Calculated properties

* tetragonal Cd1 Hg2 in No. 139: r2SCAN, from the optical spectrum intraband plasma frequency 7.80 eV
* orthorhombic Te3 Y4 Zn1 in No. 63, wavelength: 633, thickness: 10: r2SCAN+rVV10, from the optical spectrum intraband plasma frequency 3.01 eV
* tetragonal Si2 Tc2 Th1 in No. 139: r2SCAN, from the optical spectrum intraband plasma frequency 4.43 eV
* thallium purple bronze TlMo6O17: r2SCAN, from the optical spectrum intraband plasma frequency 2.38 eV
* monoclinic S2 Sc4 Si1 in No. 12: r2SCAN, from the optical spectrum intraband plasma frequency 2.77 eV
* orthorhombic Ca3 Ga2 Pd2 in No. 57: r2SCAN, from the optical spectrum intraband plasma frequency 2.29 eV
* orthorhombic B1 Nb1 W1 in No. 63, wavelength: 555, thickness: 200: PBEsol, from the optical spectrum intraband plasma frequency 4.51 eV
* tetragonal Mn6 Pt1 Rh1 in No. 123: r2SCAN, from the optical spectrum intraband plasma frequency 3.68 eV
* tetragonal Cu2 Ge2 Tm1 in No. 139, wavelength: 710, thickness: 10: r2SCAN, from the optical spectrum intraband plasma frequency 4.73 eV
* orthorhombic In1 O5 V2 in No. 63: r2SCAN, from the optical spectrum intraband plasma frequency 1.54 eV
* orthorhombic Ta3 W1 in No. 71: r2SCAN, from the optical spectrum intraband plasma frequency 6.84 eV
* trigonal Ag7 Pt5 in No. 164: r2SCAN, from the optical spectrum intraband plasma frequency 6.67 eV
* murchisite (Cr5S6): r2SCAN, from the optical spectrum intraband plasma frequency 1.79 eV
* hexagonal Mo1 Se4 Ta1 in No. 187: r2SCAN, from the optical spectrum intraband plasma frequency 2.04 eV
* trigonal Ni2 Si2 Zn1 in No. 164: r2SCAN, from the optical spectrum intraband plasma frequency 5.20 eV
* monoclinic C4 Hf2 Ti3 in No. 12: r2SCAN, from the optical spectrum intraband plasma frequency 3.42 eV
* hexagonal Al1 C2 Hf4 in No. 194: r2SCAN, from the optical spectrum intraband plasma frequency 3.36 eV
* cubic Li1 Pt7 in No. 225: r2SCAN, from the optical spectrum intraband plasma frequency 7.03 eV
* tetragonal In1 Mn2 Ti3 in No. 123: r2SCAN, from the optical spectrum intraband plasma frequency 2.69 eV
* rhombohedral Hg1 P1 Sb1 in No. 160: r2SCAN, from the optical spectrum intraband plasma frequency 1.88 eV
* cubic N1 Tl1 Zr3 in No. 221: r2SCAN, from the optical spectrum intraband plasma frequency 2.43 eV
* tetragonal Ga1 Si1 Ta4 in No. 97: r2SCAN, from the optical spectrum intraband plasma frequency 3.67 eV
* beta-molybdenum monoboride: r2SCAN, from the optical spectrum intraband plasma frequency 6.85 eV
* tetragonal Cu2 In1 Y2 in No. 127: r2SCAN, from the optical spectrum intraband plasma frequency 4.02 eV
* trigonal ordered Ta0.5Nb1.5InC in No. 156: r2SCAN, from the optical spectrum intraband plasma frequency 4.27 eV
* Nb2CS MAX phase in No. 194: r2SCAN, from the optical spectrum intraband plasma frequency 4.96 eV
* tetragonal ordered Hg0.2Cd0.8 in No. 139: r2SCAN, from the optical spectrum intraband plasma frequency 8.09 eV
* tetragonal S1 Sb4 Sc5 in No. 139: r2SCAN, from the optical spectrum intraband plasma frequency 2.75 eV
* tetragonal Ba4 Sb1 Sn1 in No. 107: r2SCAN, from the optical spectrum intraband plasma frequency 1.46 eV
* cubic Mg1 Ni2 Sn1 in No. 225: r2SCAN, from the optical spectrum intraband plasma frequency 6.54 eV
* tetragonal Ge1 Pd8 in No. 139: r2SCAN+rVV10, from the optical spectrum intraband plasma frequency 5.33 eV
* cubic La1 Pd3 Se4 in No. 223: r2SCAN+rVV10, from the optical spectrum intraband plasma frequency 2.46 eV